Simulation summary

Calculations on As on Si's site next to Sn on Si's site in α-quartz SiO2 [P3221] (charge 0, spin 1/2, about C1 symmetry, nucleus: Sn with 4 O at 1.90 to 1.93 Å, part of the defect, 3.25 Å from the atom with the most spin) with HSE06 (remark: this charge is never the stable one; the isotropic part lacks core polarization) yield an a<sub>iso</sub>(¹¹⁹Sn) of -30.5 MHz and a ¹¹⁹Sn dipolar hyperfine coupling T (A∥ = a<sub>iso</sub> + 2T) of -1.19 MHz.
Calculations on the indium-indium pair (In<sub>Sn</sub>–In<sub>Sn</sub>) in rutile stannic oxide [P4<sub>2</sub>/mnm] (charge 0, spin 1, about Cs symmetry, nucleus: Sn with 6 O at 2.01 to 2.18 Å, 3.96 Å from the atom with the most spin) with PBEsol on HSE06 geometries (remark: not a gapped ground state in this method; the isotropic part lacks core polarization) yield an a<sub>iso</sub>(¹¹⁹Sn) of 72.2 MHz and a ¹¹⁹Sn dipolar hyperfine coupling T (A∥ = a<sub>iso</sub> + 2T) of 1.56 MHz.
With PBEsol on HSE06 geometries, we obtain for a tin atom occupying a hafnium lattice site (Sn<sub>Hf</sub>) in hafnium orthosilicate [I4<sub>1</sub>/amd] (charge -1, spin 1/2, about D2d symmetry, nucleus: Sn with 8 O at 2.20 to 2.40 Å, part of the defect and with the most spin) (remark: this charge is never the stable one; the isotropic part lacks core polarization) an a<sub>iso</sub>(¹¹⁹Sn) of -29963 MHz and a ¹¹⁹Sn dipolar hyperfine coupling T (A∥ = a<sub>iso</sub> + 2T) of -4.27 MHz.